Calculated properties

Compound	Space group	System	Functional	Remark	Surface energy γ [J/m²]	measured
platinum (Pt)	-	(110) surface, 4.2 Å film	RPBE+SOC	doubtful: it includes the strain energy of another functional's geometry	1.6	Pt (Fm-3m): mean surface energy = 2.28 J/m² (at the melting point)
TaCr2	P63/mmc	(10-10) surface, 12.6 Å film	DFT-PBEsol	doubtful	3.5	-
ordered Sc$_{0.8}$Al$_{0.2}$N	C2/m, No. 12	(110) surface, 8.8 Å film	SevenNet-0 (machine-learned potential)	-	2.3	-
ordered CdS$_{0.6}$Se$_{0.4}$	R3m, No. 160	(11$\bar{2}$0) surface, 8.5 Å film	MS2	doubtful: it includes the strain energy of another functional's geometry	0.4	-
rock-salt barium selenide	-	(001) surface, 13.3 Å film	DFT-PBE	-	0.3	-
In$_{2}$AlPSb$_{2}$	Imm2, No. 44	(010) surface, 4.4 Å film	MACE-MPA-0 (machine-learned potential)	-	0.4	-
beta-cobalt	-	(110) surface, 9.8 Å film	MEAM (force field)	-	2.2	Co (Fm-3m): mean surface energy = 1.95 J/m² (solid at melting point)
hawleyite (cadmium sulfide)	-	(110) surface, 12.4 Å film	PET-OMat-S (machine-learned potential)	-	0.4	-
Ce$_{2}$Al$_{2}$GeSi	Imm2, No. 44	(010) surface, 4.2 Å film	DFT-PBE	-	1.2	-
B2 MnPd	Pm$\bar{3}$m, No. 221	(110) surface, 4.3 Å film	LDA (VWN)	not the ground state; doubtful: it includes the strain energy of another functional's geometry	1.7	-
Ga$_{2}$AlAsSb$_{2}$	Imm2, No. 44	(100) surface, 8.6 Å film	PET-MAD-S 1.6 (machine-learned potential)	-	0.6	-
froodite (Bi$_{2}$Pd)	-	(001) surface, 11.2 Å film	PET-OMat-S (machine-learned potential)	-	0.3	-
YSc2InN4	I-4m2	(100) surface, 11.6 Å film	revTPSS	doubtful: it includes the strain energy of another functional's geometry	1.1	-
RuNiAl2	P4/mmm	(110) surface, 10.5 Å film	MACE-MPA-0 (machine-learned potential)	-	2.0	-
anticotunnite sodium sulfide	-	(001) surface, 12.5 Å film	DFT-PBEsol	-	0.4	-
SbTe$_{2}$I	Pmma, No. 51	(001) surface, 11.3 Å film	PET-MAD-S 1.6 (machine-learned potential)	-	0.2	-
AgAl3	P-6m2	(11-20) surface, 7.2 Å film	DFT (LDA)	doubtful: it includes the strain energy of another functional's geometry	1.2	-
Fe$_{2}$RhCo	P4/mmm, No. 123	(110) surface, 8.2 Å film	DFT-PBE	doubtful: it includes the strain energy of another functional's geometry	2.1	-
Ti$_{3}$Cr$_{3}$S	Cm, No. 8	(010) surface, 3.8 Å film	DFT-PBE	doubtful: it includes the strain energy of another functional's geometry	2.1	-
ordered Cd$_{0.4}$Zn$_{0.6}$S	R3m, No. 160	(11$\bar{2}$0) surface, 7.9 Å film	PET-OMat-S (machine-learned potential)	-	0.3	-
InGaAlN3	P3m1	(11-20) surface, 4.9 Å film	vdW-DF2	doubtful: it includes the strain energy of another functional's geometry	1.6	-
La$_{3}$Ga	Pm$\bar{3}$m, No. 221	(111) surface, 5.7 Å film	DFT-PBE	-	0.7	-
hexagonal close-packed nickel	-	(0001) surface, 4.1 Å film	DFT (LDA)	-	2.4	Ni (Fm-3m): mean surface energy = 2.28 J/m² (solid-vapor surface)
scheelite zirconium germanate	-	(001) surface, 7.9 Å film	DFT-PBE	-	0.9	-
ordered PdGe$_{0.5}$Si$_{0.5}$	Pmn2$_{1}$, No. 31	(100) surface, 6.9 Å film	DFT-PBEsol	-	1.4	-
TiP-type zirconium monoarsenide	-	(11$\bar{2}$0) surface, 7.6 Å film	DFT-PBEsol	-	1.6	-
monoclinic hafnium oxide	-	(001) surface, 7.8 Å film	DFT (LDA)	doubtful: it includes the strain energy of another functional's geometry	1.9	-
In$_{3}$AlGaN$_{2}$As$_{3}$	Cm, No. 8	(010) surface, 5.8 Å film	DFT-PBE	-	0.5	-
ordered In$_{0.5}$Ga$_{0.5}$	Pm$\bar{3}$m, No. 221	(110) surface, 10.0 Å film	DFT-PBEsol	-	0.4	-
Mo$_{3}$CrN$_{4}$	P$\bar{6}$m2, No. 187	(11$\bar{2}$0) surface, 5.6 Å film	DFT-r2SCAN	doubtful	2.4	-
omega-phase zirconium	-	(0001) surface, 14.5 Å film	DFT-PBEsol	-	2.2	Zr (α (hcp), P63/mmc): mean surface energy = 1.9 J/m²
Ga$_{3}$PAs$_{2}$	Imm2, No. 44	(100) surface, 6.0 Å film	PET-MAD-S 1.6 (machine-learned potential)	-	0.8	-